Calculated properties

r2SCAN on r2SCAN+rVV10 geometries predicts that an unsupported (100) thin film of brookite-phase TiO2 with 6 cation layers (indexing cell 9.2 Å × 5.4 Å × 5.1 Å, NH3 uptake of 1 per 28 Å² per side) (remark: not checked against measurements; these methods wrongly put other TiO2 phases below rutile) has a relative energy (bulk P42/mnm rutile plus free NH3 at 0 K taken as zero) of 78.0 meV per cation and an excess energy of the underlying bulk polymorph over bulk rutile (P42/mnm) of -28.7 meV per cation.